{"formula": "Cs₂BaFeI₅F", "sg": "Cm", "xc": "r2SCAN+U", "net spin moment [Bohr magnetons per atom]": 0.00}
{"formula": "YMnTe3", "sg": "Cmcm", "xc": "HSE06+D3", "remark": "the magnetic order is undecided", "net spin moment [Bohr magnetons per atom]": 0.80}